DFT results

Task: estimate the WC result for a two-dimensional structure of SnGeSSe.
Answer: direction-averaged hole mass m_h (harmonic mean) 0.204 m_0

Q: What does GLLB-SC give for beta-quartz SiO₂ (biaxially strained by +3% in the (10-10) plane) (remark: doubtful)?
A: The direction-averaged hole mass m_h (harmonic mean) is 2.507 m_0.

Q: What does DFT (PBE) give for Al₂GaSb₃ in P3m1, no. 156?
A: The direction-averaged hole mass m_h (harmonic mean) is 0.084 m_0.

Task: estimate the DFT (PBE) result for MgSbF₅ in P2₁/c, no. 14 (remark: doubtful).
Answer: direction-averaged hole mass m_h (harmonic mean) 3.158 m_0

Q: What does DFT-LDA give for BN in Fmm2, no. 42 (uniaxial strain ε = +2.4% along [100])?
A: The direction-averaged hole mass m_h (harmonic mean) is 0.911 m_0, the strain energy E_s is 12.98 meV per atom and the uniaxial stress σ (positive in tension) is 19.40 GPa.

Task: estimate the DFT-LDA result for AlScIn₂N₄ in P3m1, no. 156.
Answer: direction-averaged hole mass m_h (harmonic mean) 0.561 m_0

Task: estimate the DFT (PBEsol) result for TaScBa₂O₆ in Amm2, no. 38 (uniaxial strain ε = +1% along [010]).
Answer: direction-averaged hole mass m_h (harmonic mean) 1.604 m_0

Q: What does LAK give for Sb₃B₄N₇ in Cm, no. 8 (at a pressure of 2 GPa) (remark: doubtful)?
A: The direction-averaged hole mass m_h (harmonic mean) is 0.886 m_0.

Task: estimate the AM05 result for LaScNb2O8 in I-4.
Answer: direction-averaged hole mass m_h (harmonic mean) 1.721 m_0

Task: estimate the r2SCAN+rVV10 result for TiSnS2Se2 in P3m1 (remark: doubtful: the gap is so narrow that the bands may be inverted).
Answer: direction-averaged hole mass m_h (harmonic mean) 0.196 m_0

Q: What does r2SCAN+rVV10 give for AlB₂N₃ in Cmcm, no. 63 (remark: doubtful)?
A: The direction-averaged hole mass m_h (harmonic mean) is 1.006 m_0.

Task: estimate the GFN1-xTB (tight binding) result for β-Si₃N₄ (-2.25% biaxial strain in (10-10), no Poisson relaxation).
Answer: direction-averaged hole mass m_h (harmonic mean) 1.677 m_0, strain energy E_s 17.27 meV per atom and average in-plane stress (tensile positive) -11.37 GPa

Task: estimate the revPBE result for PbCaTe₂ in P4/mmm, no. 123 (remark: doubtful).
Answer: direction-averaged hole mass m_h (harmonic mean) 0.153 m_0

Task: estimate the rSCAN result for AgLi₇O₄ in P-43m, no. 215 (in the unit cell of NaLi₇O₄).
Answer: direction-averaged hole mass m_h (harmonic mean) 1.811 m_0

Q: What does DFT (PBE) give for Zn₂BeS₂Se in P3m1, no. 156?
A: The direction-averaged hole mass m_h (harmonic mean) is 0.366 m_0.

Q: What does DFT-LDA give for Ge₂SSe in Amm2, no. 38 (remark: doubtful)?
A: The direction-averaged hole mass m_h (harmonic mean) is 0.128 m_0.

Task: estimate the DFT (PBE) result for Ti₂HfSr₃O₉ in P-3m1, no. 164.
Answer: direction-averaged hole mass m_h (harmonic mean) 1.131 m_0

Task: estimate the DFT (PBEsol) result for Al₂Se₃ in R3, no. 146 (biaxially strained by +0.75% in the (0001) plane).
Answer: direction-averaged hole mass m_h (harmonic mean) 1.177 m_0, strain energy E_s 0.682 meV per atom and average in-plane stress (tensile positive) 0.666 GPa

Task: estimate the PBE+D3(BJ) result for VBiSe₄ in P2₁/m, no. 11 (P21 starting geometry).
Answer: direction-averaged hole mass m_h (harmonic mean) 0.635 m_0 and relative total energy (Cmcm phase taken as zero) -27.15 meV per atom

Q: What does revPBE give for Ti₂CaBaO₆ in Cmcm, no. 63 (remark: doubtful)?
A: The direction-averaged hole mass m_h (harmonic mean) is 1.383 m_0.

Task: estimate the revPBE result for Ti₂SrBaO₆ in P4mm, no. 99 (uniaxial strain ε = -1.6% along [110]) (remark: doubtful).
Answer: direction-averaged hole mass m_h (harmonic mean) 1.201 m_0

Task: estimate the r2SCAN meta-GGA result for MoZnCa₂O₆ in I4/m, no. 87 (remark: doubtful).
Answer: direction-averaged hole mass m_h (harmonic mean) 0.723 m_0

Task: estimate the DFT (PBE) result for NbLaPb₂O₆ in Fm-3m, no. 225.
Answer: direction-averaged hole mass m_h (harmonic mean) 0.537 m_0

Q: What does PW91 give for AlGa₂N₃ in P3m1, no. 156 (at a pressure of 9 GPa)?
A: The direction-averaged hole mass m_h (harmonic mean) is 0.645 m_0.

Q: What does r2SCAN+D3(BJ) give for Bi₃SbSTe₅ in P1, no. 1?
A: The direction-averaged hole mass m_h (harmonic mean) is 0.140 m_0.

Task: estimate the DFT-LDA result for ScGe₂SbTe₅ in P3m1, no. 156 (biaxially strained by +1% in the (10-10) plane).
Answer: direction-averaged hole mass m_h (harmonic mean) 0.178 m_0

Q: What does DFT (PBEsol) give for AlYB₂N₄ in R3m, no. 160?
A: The direction-averaged hole mass m_h (harmonic mean) is 0.722 m_0.

Q: What does LDA (VWN) give for BiCuNCl in R3m, no. 160 (remark: doubtful: the gap is so narrow that the bands may be inverted)?
A: The direction-averaged hole mass m_h (harmonic mean) is 0.810 m_0.

Task: estimate the GLLB-SC result for HfSiC₂ in P3m1, no. 156.
Answer: direction-averaged hole mass m_h (harmonic mean) 1.138 m_0

Q: What does BLYP give for Sc2AlGaO6 in R3 (remark: doubtful)?
A: The direction-averaged hole mass m_h (harmonic mean) is 2.071 m_0.

Task: estimate the rev-vdW-DF2 result for WMo3Se2Te6 in P3m1.
Answer: direction-averaged hole mass m_h (harmonic mean) 1.700 m_0

Q: What does DFT (PBE) give for Sr₂SbPO₆ in Fm-3m, no. 225 (remark: doubtful)?
A: The direction-averaged hole mass m_h (harmonic mean) is 0.852 m_0.